Q: What does r2SCAN+rVV10 give for Ca3BiP in C2/m?
A: The mh* (2° from a*) is 0.15 m_0, the hole eff. mass (2° from c) is 0.57 m_0 and the hole mass along the b-axis is 0.79 m_0.